First-principles data

rhombohedral perovskite LaAlO3 by G₀W₀@r2SCAN (with r2SCAN's spin-orbit coupling added) => calculated direct bandgap Eg,dir (G0W0 with SOC) 6.12 eV, calculated direct QP gap minus fundamental QP gap (G_0W_0, SOC included) 0.07 eV
schiavinatoite (NbBO4) by r2SCAN => mass per unit volume 5.23 g/cm³, ΔE vs. competing phases -46 meV/atom, cohesive energy Ec 6.76 eV/atom; vs measured: density 5.27 g/cm³ (zircon type, X-ray density)
Co1 Fe1 Ni2 [P4/mmm] by r2SCAN => formation energy -0.10 eV/atom
S1 Sn1 [P2_13], temperature: 300, carriers: holes, doping: 19 by r2SCAN => AMSET hole mobility along the second-best axis at 300 K 16 cm²/Vs, POP share of the total hole scattering rate at 300 K (pure crystal) 84 %, 1/τ_POP (holes, pure crystal, 300 K) 62.0 per ps, hole mobility at p = 10¹⁹ cm⁻³ and 300 K (AMSET) 13 cm²/Vs, AMSET electrical conductivity at 300 K for a hole concentration of 10¹⁹ cm⁻³ 20 S/cm, doping-optimised p-type AMSET power factor along the most favourable axis at 300 K 17.1 μW/(cm K²)
Ni1 O3 Ra1 [P4mm] by HSE06 => calculated bandgap 0.00 eV
Al3 La2 O5 Si3 Th2 [R-3m] by HSE06 => calculated bandgap 0.00 eV
Er4 F21 I1 Na3 O3 Rb7 [R3m], gap: G0W0 by the Bethe-Salpeter equation (on r2SCAN's bands) => lowest singlet exciton binding energy from the Bethe–Salpeter equation 2.225 eV, energy of the first bright exciton relative to the lowest singlet exciton 0.000 meV, energy difference ΔE between the first non-dark singlet state and the lowest singlet state 0.000 meV, singlet–triplet exchange splitting of the lowest exciton 1082.8 meV
Al1 Ge3 Mo2 [C2] by r2SCAN => shear modulus of elasticity 106 GPa, Young's modulus E 264 GPa
B2 Ru3 Y1 [P6/mmm], (10-11) face by r2SCAN+rVV10 => surface energy per unit area 2.68 J/m²
Ru4 Si3 Zn1 [Im-3m] by r2SCAN => shear modulus of elasticity 131 GPa, Young's modulus E 338 GPa
Ba1 Bi1 Pt1 [P-6m2] by r2SCAN+rVV10, from the Fermi surface => mean intraband plasma frequency 3.97 eV
Ca1 Mn2 O3 [P-3m1] by r2SCAN+U, quasi-harmonic to first order => r2SCAN+U mean linear CTE at 300 K 12.6 ppm/°C, mean linear thermal expansion coefficient from 300 to 1000 K calculated with r2SCAN+U 13.9 ppm/°C, average Grüneisen parameter at 300 K (r2SCAN+U) 1.78, r2SCAN+U thermal pressure coefficient at 300 K 5.28 MPa/K
Ge3 Y1 [Cmcm], (131) face by LDA => WF 4.14 eV
Be5 S1 Te4 [Cc] by an optimally tuned hybrid (PBE-based, with a spin-orbit correction) => min. direct gap minus Eg (optimally tuned hybrid DFT) 0.54 eV
Cu3 Nb4 Sc1 Zr1 [P4/nmm] by r2SCAN => phonon-limited resistivity at 300 K along the most conductive direction (r2SCAN) 37.65 uOhm cm, resistivity anisotropy ρ_max/ρ_min (r2SCAN) 5.64, r2SCAN electron-phonon resistivity at 77 K in the Ziman approximation 8.99 uOhm cm, r2SCAN relative temperature coefficient of the electron-phonon resistivity, d(ln ρ)/dT, at 300 K 0.355 % per K, electron transport lifetime τtr at 300 K (Drude model, r2SCAN) 4.3 fs, plasma energy ħω_p (r2SCAN) 4.69 eV
Ag1 Cu2 P7 Sn1 [P2_1/m] by r2SCAN => formation energy -0.12 eV/atom
Ru2HfSi [Fm-3m], temperature: 600, bands: hse06, carriers: holes, doping: 19 by strained cells' levels (r2SCAN, without spin-orbit coupling) => valence-band deformation potential 3.1 eV
ZnSiAs2 [Pna21], start: r²SCAN, carriers: holes by G₀W₀@r2SCAN => mh* (G0W0, lightest direction) 0.21 m0, G0W0 hole effective mass along the heaviest direction 0.95 m0, assured hole density-of-states effective mass (G0W0) 0.42 m0, hole complexity factor (G0W0) 1.1, assured hole complexity factor (G0W0) 1.1
Ca2 Fe1 H6 Ni1 [Fm-3m] by r2SCAN => formation energy -0.43 eV/atom
Hf1 O4 Ti1 [P2/c], ISPIN = 1 by r2SCAN => mass per unit volume 7.72 g/cm³; vs measured: Hf1 O4 Ti1 (Pbcn): density 7.21 g/cm³
Cd1 O4 V2 [I4_1/a] by r2SCAN+U => shear modulus of elasticity 50 GPa, Young's modulus E 136 GPa
S1 Zr2 [P6_3/mmc], (10-10) face by r2SCAN => WF 4.14 eV
As3 C1 Ti4 [P6_3/mmc], (10-13) face by r2SCAN => surface energy per unit area 1.47 J/m²
Ca1 N2 W1 [P6_3/mmc] by r2SCAN => formation energy -1.09 eV/atom